Computed values

compound & space group & case & method & remark & result & experiment \\
\hline
Cd$_{6}$Te$_{4}$SSe & Cm, monoclinic & - & DFT (PBEsol) & - & V/N 31 Å³ per atom & - \\
(11$\bar{2}$0)-oriented ordered In$_{0.5}$Ga$_{0.5}$F$_{3}$ surface & R$\bar{3}$, rhombohedral & film 10.3 angstroms in thickness & r²SCAN+D3(BJ)-ATM & - & surface energy γ 0.9 J/m^2 & - \\
Ag2ZnSnS4 & I-42m & Ru substituting for Sn, 1 in 4 & B3PW91 & - & calculated width of the largest electronic gap close to E$_{F}$ 1.185 eV; calculated E$_{LUMO}$ − E$_{HOMO}$ 1.185 eV & - \\
(100)-oriented Ba$_{2}$CuO$_{3}$ surface & Immm, orthorhombic & film 3.8 angstroms in thickness & r2SCAN meta-GGA & - & average nearest-neighbor distance ⟨d$_{NN}$⟩ 2.125 Å; extent of the slab's atomic coordinates along the surface normal 2.692 Å; shortest nearest-neighbor distance 1.919 Å & - \\
Ge$_{3}$Sb$_{2}$Se$_{2}$Te$_{4}$ & Cm, monoclinic & - & HSE06 hybrid DFT & - & calculated E$_{LUMO}$ − E$_{HOMO}$ 0.192 eV & - \\
TiW$_{2}$Re$_{4}$ & I4mm, tetragonal & - & MACE-MPA-0 (machine-learned potential) & - & V/N 15 Å³ per atom & - \\
AgRhF$_{4}$ & P2$_{1}$/c, monoclinic & neutral native F interstitial, 24 atoms/cell & HSE06 hybrid DFT & - & calculated width of the largest electronic gap close to E$_{F}$ 2.129 eV; calculated E$_{LUMO}$ − E$_{HOMO}$ 0.000 eV & - \\
(100)-oriented VZnGa$_{2}$ surface & I$\bar{4}$m2, tetragonal & film 5.4 angstroms in thickness & DFT-LDA & - & magnetization M 0.4 μB/atom & - \\
(11$\bar{2}$0)-oriented La$_{6}$RhCo$_{2}$ surface & P$\bar{3}$1m, trigonal & film 13.9 angstroms in thickness & r²SCAN+rVV10 & - & surface energy γ 1.0 J/m^2 & - \\
RuSn$_{2}$ & I4/mcm, tetragonal & - & r2SCAN meta-GGA & - & density of electronic states g(E) within roughly 0.4 eV on either side of the Fermi level 0.623 states/eV per atom & - \\
Zr2V3Ru & P63/mmc & - & r²SCAN+SOC & - & density of electronic states g(E) within roughly 0.4 eV on either side of the Fermi level 0.958 states/eV per atom & - \\
HoAu$_{2}$ & I4/mmm, tetragonal & - & DFT (PBEsol) & doubtful & density of electronic states g(E) within roughly 0.2 eV on either side of the Fermi level 1.454 states/eV per atom; Fermi-surface average of v$_{F}$ 1.900 10⁵ m/s; spin polarisation of the electronic states near the Fermi level -78.17 % & - \\
(10$\bar{1}$0)-oriented Rb$_{2}$AuCl surface & R$\bar{3}$m, rhombohedral & film 5.4 angstroms in thickness & mBEEF & - & valence band maximum below the vacuum level 4.7 eV & - \\
CoNiCu2 & P3m1 & Al substituting for Ni (next to 6 Cu and 6 Ni), 12.5% Al & DFT (PBEsol) & - & density of electronic states g(E) within roughly 0.4 eV on either side of the Fermi level 0.702 states/eV per atom; spin polarisation of the electronic states near the Fermi level -32.62 %; net spin magnetisation per cell 14.73 μB; highest spin magnetic moment among all atomic sites 1.676 μB & - \\
Ga2Al5As7 & Cm & - & HISS & - & calculated width of the largest electronic gap close to E$_{F}$ 2.342 eV; calculated E$_{LUMO}$ − E$_{HOMO}$ 2.342 eV & - \\
ordered Al$_{1.5}$In$_{0.5}$Cu & Fmm2, orthorhombic & - & r2SCAN meta-GGA & - & calculated density 5.693 g/cm3; average nearest-neighbor distance ⟨d$_{NN}$⟩ 2.564 Å; lattice parameter a 4.957 Å; b-axis lattice constant 8.780 Å; lattice parameter c 8.656 Å; average nearest-neighbor distance around Al (CN = 15) 2.995 Å & - \\
Hf2NbC3 & I4/mmm & (001) surface, 20.4 Å film & DFT (PBEsol) & - & vacuum work function 3.7 eV & - \\
Ca$_{2}$RuIr$_{3}$Si$_{4}$ & P$\bar{4}$m2, tetragonal & - & TASK & - & density of electronic states g(E) within roughly 0.4 eV on either side of the Fermi level 0.400 states/eV per atom & - \\
ordered In$_{0.875}$Ga$_{0.125}$Se$_{0.625}$S$_{0.375}$ & - & 2D sheet & HSE06 hybrid DFT & - & calculated width of the largest electronic gap close to E$_{F}$ 2.347 eV; calculated E$_{LUMO}$ − E$_{HOMO}$ 2.347 eV & - \\
Y$_{2}$NO & R$\bar{3}$m, rhombohedral & C on the N site, substitution level 1/7 & DFT (PBEsol) & - & density of electronic states g(E) within roughly 0.4 eV on either side of the Fermi level 0.239 states/eV per atom & - \\
ordered Zr$_{0.75}$Ti$_{0.25}$SiO$_{4}$ & C2, monoclinic & - & LAK & - & calculated energy gap 2.9 eV & - \\
GeS$_{2}$ & Fdd2, orthorhombic & Mn on the Ge site (site 1 of 2), substitution level 1/12 & GAM & doubtful & calculated width of the largest electronic gap close to E$_{F}$ 0.725 eV & undoped GeS2 (phase not stated): band gap = 3.4 eV \\
PdTe$_{2}$ & P$\bar{3}$m1, trigonal & Br on the Te site, substitution level 1/18 & SevenNet-0 (machine-learned potential) & - & ΔE$_{sub}$ -0.1 eV & - \\
FePt$_{2}$Ni & P4/mmm, tetragonal & In on the Fe site, substitution level 1/8 & r2SCAN meta-GGA & - & density of electronic states g(E) within roughly 0.4 eV on either side of the Fermi level 0.580 states/eV per atom; spin polarisation of the electronic states near the Fermi level -54.13 %; net spin magnetisation per cell 37.23 μB; highest spin magnetic moment among all atomic sites 3.517 μB & - \\